Computed values

Calculations on a SrTiO3/CaTiO3 superlattice (perovskite structure, (110) orientation) (alternating layers 1 and 1 cation planes thick, mechanically free) with r²SCAN+rVV10 (remark: not checked against measurements) yield a formation energy relative to 0.5 perovskite SrTiO3 + 0.5 perovskite CaTiO3 of 47.2 meV per formula unit.